Computed values

CaLaScO4 (I4mm) / DFT-LDA / average volume per atom 13.9 Å³ per atom
3R-MoS2 (R3m), +0.75% biaxial strain in the (0001) plane / DFT-LDA / wavenumber of the lowest-lying optical phonon at the Brillouin zone centre (negative if imaginary) 290.4 1/cm
SnO₂ (tin dioxide) (P6₂22, No. 180) / AM05 (remark: doubtful) / hole conductivity effective mass (directional harmonic mean) 6.438 m₀
PtPdNi₂Si₄ (Pm, No. 6) / PET-OMat-S (machine-learned potential) / average volume per atom 13.6 Å³ per atom